Calculated properties

Calculations on Sc2TeSe2 (Immm, orthorhombic) with r²SCAN and r²SCAN+rVV10 yield an ωLO,max of 312 1/cm.
With r²SCAN+U and HSE06, we obtain for Li3FeF6 (Pna21, orthorhombic) an ωLO,max of 647 1/cm.
With r²SCAN, we obtain for LiAsF6·H2O (Imma, orthorhombic) an ωLO,max of 3751 1/cm.
Calculations on CaTi(BO3)2 (R-3, rhombohedral) with r²SCAN yield an ωLO,max of 1398 1/cm.
With r²SCAN+U and HSE06, we obtain for tetragonal spinel FeCr2O4 an ωLO,max of 708 1/cm.
Calculations on NaAgF4 (I4/mcm, tetragonal) with r²SCAN yield an ωLO,max of 621 1/cm.
Calculations on Zn2WMoN4 (P-6m2, hexagonal) with r²SCAN yield an ωLO,max of 737 1/cm.
Calculations on CsNbF6 (R-3, rhombohedral) with r²SCAN yield an ωLO,max of 681 1/cm.
With r²SCAN and r²SCAN+rVV10, we obtain for AgPb4O4Cl (P4/n) an ωLO,max of 520 1/cm.
With r²SCAN, we obtain for ZnIr2S4 (Fd-3m) an ωLO,max of 360 1/cm.
With r²SCAN, we obtain for β-Ca3Al2N4 an ωLO,max of 791 1/cm.
With r²SCAN, we obtain for Hf3N4 (C2/m, monoclinic) an ωLO,max of 762 1/cm.
Calculations on MnOF (C2/m) with r²SCAN+U and HSE06 yield an ωLO,max of 839 1/cm.
Calculations on AgMnPdO4 (Imma, orthorhombic) with r²SCAN+U and HSE06 yield an ωLO,max of 604 1/cm.
Calculations on Ga2CrSbO8 (Cmmm) with r²SCAN+U and HSE06 yield an ωLO,max of 802 1/cm.
Calculations on SrAu2S2 (I41/amd) with r²SCAN and r²SCAN+rVV10 yield an ωLO,max of 372 1/cm.